DFT results

At the PBEsol ΔSCF on r²SCAN+rVV10 geometries level, a C atom (in C4H11O2Si; bonded to 3 H and O) of the adsorbed product of the step O-Si(nPr)(OMe)2* + H2O → O-Si(nPr)(OH)(OMe)* + MeOH (earlier: Si(nPr)(OMe)3 binds at O-H and loses OMe as MeOH) on SiO$_{2}$(101) (α-cristobalite, single SiOH: 4.9 nm⁻²) (adsorbate coverage of 0.61 per nm²) (remark: not checked against measurements; the product may have lower forms) shows a core-level C 1s binding-energy shift (relative to C bonded to 3 H and O in gaseous Si(nPr)(OMe)3, a mean over 3 such atoms) of -0.12 eV.
According to PBEsol ΔSCF on r²SCAN+rVV10 geometries, a C atom (bonded to O and 2 C) of intact adsorbed hexafluoroacetylacetone (enol) on hydroxylated m-HfO$_{2}$($\bar{1}$11) with 2.3 terminal OH, 2.3 bridging OH and 2.3 H$_{2}$O per nm² (adsorbate coverage of 0.76 per nm²) (remark: not checked against measurements; at best metastable, as a reacted form is lower; a bond of the surface opens) has a core-level C 1s binding-energy shift (relative to C bonded to O and 2 C in gaseous Hhfac, 1.23, 1.43 and 1.54 Å from its heavy neighbours) of -2.56 eV.
At the r²SCAN ΔSCF on r²SCAN+rVV10 geometries level, a C atom (bonded to 3 H and C; one of 6 alike) of intact adsorbed W(NtBu)2(NMe2)2 on amorphous Al2O3 with 7.2 OH per nm² (coverage 0.45 per nm²) (remark: not checked against measurements; one small patch, and a learned potential made the glass; the surface is metastable, as it has a lower form; at best metastable, as a reacted form is lower) shows a core-level C 1s binding-energy shift (relative to C bonded to 3 H and C in gaseous W(NtBu)2(NMe2)2) of 0.05 eV, an initial-state part of the C 1s shift (relative to C bonded to 3 H and C in gaseous W(NtBu)2(NMe2)2) of 0.58 eV and a final-state (screening) part of the C 1s shift (relative to C bonded to 3 H and C in gaseous W(NtBu)2(NMe2)2) of -0.53 eV.
According to PBEsol ΔSCF on r²SCAN+rVV10 geometries, a C atom (bonded to H, 2 C and Zr; one of 2 alike) of intact adsorbed ZrCp(NMe2)3 on hydroxylated ($\bar{1}$11) surface of monoclinic ZrO$_{2}$ with 4.5 bridging OH groups per nm² (adsorbate coverage of 0.75 per nm²) (remark: not checked against measurements; partly dissociated, with a bond stretched by over 18%; a bond of the surface opens) has a core-level C 1s binding-energy shift (relative to C bonded to H, 2 C and Zr in gaseous ZrCp(NMe2)3) of -1.48 eV.